Simulation summary

At the r²SCAN level, rhombohedral Tm3MgRh4 (01-15) (R-3m, #166) shows a surface energy per unit area of 1.7 J/m².

According to r²SCAN, monoclinic Tc2PdPt8 (112) (C2/m, #12) has a surface energy per unit area of 1.9 J/m².

According to r²SCAN, layered perovskite Ca3Ti2O7 (110) has a surface energy per unit area of 1.1 J/m².

At the r²SCAN level, tetragonal MnCo2Ga3 (102) (P4/mmm, #123) shows a surface energy per unit area of 1.6 J/m².

According to r²SCAN+rVV10, the (110) surface of MgCd3Se4 (P-43m) has a surface energy per unit area of 0.5 J/m².

According to r²SCAN, hexagonal HfMoC2 (10-11) (P63/mmc, #194) has a surface energy per unit area of 3.0 J/m².

According to GGA-PBEsol, hexagonal V4SiN3 (10-12) (P63/mmc, #194) has a surface energy per unit area of 1.5 J/m².

According to r²SCAN, the (010) surface of IrPtB (Fdd2) has a surface energy per unit area of 1.7 J/m².

According to r²SCAN, the (10-14) surface of HfTiN2 (R-3m) has a surface energy per unit area of 1.6 J/m².

At the r²SCAN+rVV10 level, the (20-25) surface of HoIr3Ge7 (R-3c) shows a surface energy per unit area of 1.6 J/m².

At the r²SCAN level, monoclinic Hf4BN3 (31-1) (C2/m, #12) shows a surface energy per unit area of 1.7 J/m².

At the r²SCAN+rVV10 level, tetragonal SrCdBi2 (107) (I4/mmm, #139) shows a surface energy per unit area of 0.7 J/m².